Calculated properties

F replacing N (site 4 of 8) in ZnN₆ (C2, monoclinic) (8.33% F) was studied in HSE06 (remark: doubtful), where its cell length b equals 5.720 angstrom. NaCuF3 (Pnma) was studied in SevenNet-0+D3(BJ) (machine-learned potential) (remark: doubtful: it relaxed to a cell whose proportions differ from the given one's by over 8%), where its minimum optical phonon frequency ω_min at the Γ point (imaginary modes negative) equals 64.40 1/cm. the SrPtAuAl₅(100) surface (Imm2, orthorhombic) (8.2 Å film) was studied in HSE06, where its theoretical energy gap equals 0.00 eV. Si substituting for Al in Cs2AlF5 (P4/mmm) (1 in 4) was studied in r2SCAN+rVV10 (remark: doubtful), where its M_tot per cell equals 0.111 μB and its maximum local spin moment equals 0.001 μB. Within HSE06, Mg₃Be₃NiO₈ (C2/m, monoclinic) (remark: doubtful) is found to have an electron effective mass m* of 0.88 m0. A neutral Nb-on-Hf antisite in Hf₂NbC₃ (I4/mmm, tetragonal) (30-atom cell, from the pure elements) was studied in r²SCAN, where its formation energy E_f equals 0.93 eV. Within rSCAN, Ir replacing Co (site 1 of 4) in Fe₆Co₄PtNi (P4mm, tetragonal) (25% Ir) is found to have a density of states within about 0.4 eV of the Fermi energy of 0.667 states/eV per atom, a spin polarization near the Fermi level of -60.10 %, a M_tot per cell of 26.09 μB and a maximum local spin moment of 3.229 μB. A nanosheet of ZrSnS₂Se₂ (C2/m, monoclinic) (1 layer) was studied in HSE06+D3, where its ionization energy equals 6.73 eV. Within DD-r2SCANH, a neutral Sn vacancy in CdAl2SnO6 (R3) (40-atom cell) is found to have a theoretical largest eigenvalue gap in the neighborhood of the Fermi level of 1.796 eV, a theoretical energy gap between occupied and unoccupied states of 0.000 eV, a M_tot per cell of 4 μB and a maximum local spin moment of 0.773 μB. Within HSE06, SrTaNiAs₂ (F222, orthorhombic) is found to have a V/N of 20.7 Å³ per atom. Cs2CeIBr5 (Cm) was studied in HSE06, where its V/N equals 41.6 Å³ per atom. Within TASK, a sheet of AgSCO3F3 (R-3) (2 layers) is found to have an ionization energy of 6.93 eV.